Simulation summary

We ran DFT (r2SCAN) on U3Ni4Si4 in No. 71 and found that its resistivity times mean free path along worst axis is 49.0 ×10⁻¹⁶ Ω m².